Computed values

| compound | space group | case | functional | result |
|---|---|---|---|---|
| ordered Cd<sub>0.75</sub>Zn<sub>0.25</sub>S<sub>0.5</sub>Te<sub>0.5</sub> | Pmm2 | - | r2SCAN | V/N 28.4 Å^3/atom |
| ordered ZrAuAl<sub>0.25</sub>Ga<sub>0.75</sub> | P-43m | +3% axial strain in the [001] direction | PBEsol | median photon energy of the optical transitions 2.353 eV; E(ε) − E(0) 5.763 meV/atom; σ (uniaxial, tension positive) 3.052 GPa |